Calculated properties

| crystal | symmetry | functional | magnetic moment per atom [μB/atom] |
|---|---|---|---|
| Ba3In2N4 | Pnna, #52 | r2SCAN | 0.0 |
| YNi2ScO6 | R3, #146 | HSE06 | 0.0 |